According to PBEsol on rescaled r2SCAN geometries, a free-standing 0.18 nm thick (100) film of Mo3Si in Pm-3n (1 atomic layer, both faces Mo/Si-terminated) (remark: partly reconstructed from the ideal cut; functionals differ widely on its moments) has a highest atom-resolved magnetic moment of 0.00 μB.
According to PBEsol on rescaled r2SCAN geometries, a suspended 0.79 nm diameter [110]-oriented nanowire of tantalum carbide in #225 (14 atoms per unit cell, composition Ta7C7) (remark: functionals differ widely on its moments) has a highest atom-resolved magnetic moment of 0.15 μB, a lowest site magnetic moment (largest moment taken as positive) of -0.01 μB and a net magnetic moment per 14-atom cell (sum of atomic moments) of 0.43 μB.
At the r2SCAN level, an unsupported 1.75-nm-thick nanosheet with (110) faces, made of hafnium nitride in #225 (11-layer slab) (remark: magnetic here, unlike the bulk, perhaps spuriously) shows a highest atom-resolved magnetic moment of 0.37 μB, a lowest site magnetic moment (largest moment taken as positive) of -0.02 μB and a net magnetic moment per 22-atom cell (sum of atomic moments) of 0.73 μB.